Simulation summary

MACE-MPA-0 (machine-learned potential) predicts that Zr<sub>2</sub>HfN<sub>3</sub> (space group I4/mmm) has a V/N of 12.1 Å³/atom.

PBE gives Sn<sub>3</sub>Ge<sub>2</sub>SiN<sub>8</sub> (space group Pm) (-1.5% axial strain in the [100] direction) a first-shell N bond distance (max.) of 2.058 angstrom and an avg. transverse strain ε<sub>T</sub> of 0.439 %.

GLLB-SC predicts that Zn2SSe (space group Pmn21) (-0.8% biaxial strain in the (010) plane) has a calculated minimum direct band gap of 2.758 eV.

PBEsol predicts that Tl2BiSbSe4 (space group C2/m) (+1% biaxial strain in the (010) plane) has a ΔE vs. the undeformed cell of 1.341 meV per atom and a half-trace of the in-plane stress tensor (compression negative) of 0.785 GPa.

PBEsol predicts that Heusler SnCuRh<sub>2</sub> ((001) biaxial strain, ε<sub>∥</sub> = +3.6%, ε<sub>⊥</sub> = 0) has a calculated bandgap of 0.00 eV.

PET-MAD-S 1.6 (machine-learned potential) gives Sn2GeC (space group P-4m2) a V/N of 21.8 Å³/atom.

PBE gives a 2D sheet of GeAsSe (uniaxial strain of -1% in the sheet plane, transverse to the shortest primitive vector) an E<sub>vac</sub> − E<sub>CBM</sub> of 3.87 eV.

PBE gives Co<sub>11</sub>Sr<sub>3</sub>B<sub>4</sub> (space group P6/mmm) a net magnetic moment μ of 0.50 μ_B/atom.

PBEsol predicts that Hf<sub>4</sub>C<sub>3</sub>N (space group R-3m) ((11-20)-plane biaxial strain: +2.4%) has a V/N of 12.5 Å³/atom.

PBEsol gives ZnAu (space group P6<sub>3</sub>/mmc) an electronic density of states near the Fermi level (within about 0.2 eV) of 0.256 states/eV per atom.

optB88-vdW predicts that magnesium chromate(VI) (MgCrO<sub>4</sub>) (space group Cmcm) (+2% axial strain in the [001] direction) has an effective mass of electrons of 2.64 m_e.

PET-OMat-S (machine-learned potential) gives BeSnSe<sub>2</sub> (space group R-3m) (remark: without LO-TO splitting) a highest phonon wavenumber at q = 0 (without LO–TO splitting) of 296 1/cm.